DFT results

Calculations on lithium magnesium phosphate (LiMgPO4) (I-4, no. 82) with DFT (r2SCAN) yield a density of 2.50 g/cm³, an energy above competing phases of 56 meV/atom and a cohesive energy of 5.29 eV/atom.

With r2SCAN+rVV10, we obtain for NaBiSe2 (Fdd2, no. 43) a density of 6.11 g/cm³, an energy above competing phases of 28 meV/atom and a cohesive energy of 3.10 eV/atom. Measurements on NaBiSe2 (NaCl type, disordered cations, Fm-3m) find a density of 6.4 g/cm³ (powder, pycnometer).

Calculations on lithium orthovanadate (Li3VO4) (Pmn2_1, no. 31) with DFT (r2SCAN) yield a density of 2.69 g/cm³, an energy above competing phases of -154 meV/atom and a cohesive energy of 5.15 eV/atom.

Calculations on NaTi2Ni3Sb3 (Imm2) with DFT (r2SCAN) yield a density of 6.88 g/cm³, an energy above competing phases of 19 meV/atom and a cohesive energy of 4.14 eV/atom.

Calculations on gallium vanadate (GaVO4) (I4_1md, no. 109) with DFT (r2SCAN) yield a density of 5.20 g/cm³, an energy above competing phases of 105 meV/atom and a cohesive energy of 5.37 eV/atom.

With DFT (r2SCAN), we obtain for TiMoS2 (P-6m2) a density of 5.93 g/cm³, an energy above competing phases of 259 meV/atom, a cohesive energy of 5.01 eV/atom and a states at Fermi level of 0.69 per eV per atom.

Calculations on Pr4O4TeSe (P4/mmm, no. 123) with DFT (r2SCAN) yield a density of 6.56 g/cm³ and an energy above competing phases of 22 meV/atom.

With DFT (r2SCAN), we obtain for MgZnB2O5 (P-1) a density of 3.70 g/cm³, an energy above competing phases of 23 meV/atom and a cohesive energy of 5.81 eV/atom.

With DFT (r2SCAN), we obtain for LaMg2Si2 (P4/mmm, no. 123) a density of 3.73 g/cm³, an energy above competing phases of -26 meV/atom, a cohesive energy of 3.86 eV/atom and a states at Fermi level of 0.30 per eV per atom.

Calculations on Lu4YB2N2 (P-3m1, no. 164) with DFT (r2SCAN) yield a density of 9.47 g/cm³, an energy above competing phases of 88 meV/atom, a cohesive energy of 5.91 eV/atom and a states at Fermi level of 0.43 per eV per atom.

With DFT (r2SCAN), we obtain for Y2Mo3Sn4 (Immm, no. 71) a density of 7.59 g/cm³, an energy above competing phases of 34 meV/atom, a cohesive energy of 4.63 eV/atom and a states at Fermi level of 0.45 per eV per atom.

With DFT (r2SCAN), we obtain for Rb3LuGe3O9 (Pnma, no. 62) a density of 4.57 g/cm³ and a cohesive energy of 4.94 eV/atom.

Calculations on La3Cu4P4O2 (I4/mmm, no. 139) with r2SCAN+rVV10 yield a density of 6.33 g/cm³, an energy above competing phases of -38 meV/atom, a cohesive energy of 5.37 eV/atom and a states at Fermi level of 0.27 per eV per atom.

With DFT (r2SCAN), we obtain for NaMgHfH5 (R3m, no. 160) a density of 4.74 g/cm³, an energy above competing phases of 71 meV/atom, a cohesive energy of 2.92 eV/atom and a states at Fermi level of 0.09 per eV per atom.

With DFT (r2SCAN), we obtain for La2Th (Immm, no. 71) a density of 8.12 g/cm³, a cohesive energy of 4.55 eV/atom and a states at Fermi level of 1.75 per eV per atom.

With hybrid DFT (HSE06), we obtain for NdZnSbO (P4/nmm, no. 129) a density of 6.91 g/cm³ and an energy above competing phases of -53 meV/atom.

With DFT (r2SCAN), we obtain for KYO(CO3) (P-6m2, no. 187) a density of 3.51 g/cm³ and a cohesive energy of 5.93 eV/atom.

With DFT (r2SCAN), we obtain for K2Au3In (Pmma) a density of 7.86 g/cm³, an energy above competing phases of -26 meV/atom, a cohesive energy of 2.79 eV/atom and a states at Fermi level of 0.11 per eV per atom.

Calculations on RbCuTe (P6_3/mmc, no. 194) with r2SCAN+rVV10 yield a density of 5.07 g/cm³, an energy above competing phases of 11 meV/atom and a cohesive energy of 3.17 eV/atom.

Calculations on HfCu2Be3 (P6/mmm, no. 191) with DFT (r2SCAN) yield a density of 8.03 g/cm³, an energy above competing phases of 10 meV/atom, a cohesive energy of 4.50 eV/atom and a states at Fermi level of 0.29 per eV per atom.

Calculations on NbSbS2 (P6_3/mmc, no. 194) with vdW-DF-cx yield a density of 5.65 g/cm³, an energy above competing phases of 11 meV/atom and a states at Fermi level of 0.21 per eV per atom.

Calculations on SrCa2Hg (Cmcm, no. 63) with DFT (r2SCAN) yield a density of 4.02 g/cm³, a cohesive energy of 1.93 eV/atom and a states at Fermi level of 1.08 per eV per atom.

Calculations on SnGeF4 (P21) with r2SCAN+rVV10 yield a density of 4.63 g/cm³, an energy above competing phases of 50 meV/atom and a cohesive energy of 4.16 eV/atom.

Calculations on CdBeSi2O6 (C222, no. 21) with DFT (r2SCAN) yield a density of 3.57 g/cm³ and a cohesive energy of 5.74 eV/atom.